| Crystal | Space group | System | Method | V/N [Å³/atom] |
|---|---|---|---|---|
| Cd3SSe2 | P3m1 | - | Stillinger-Weber (force field) | 26.7 |
| CsCuGeF6 | P312 | - | HSE06 | 18.9 |
| MgCdZn2S4 | I-42m | +1.5% biaxial strain in the (001) plane | HSE06 | 22.2 |
| C2H10N2Te5 | P2_12_12 | - | r2SCAN+D3(BJ) | 14.9 |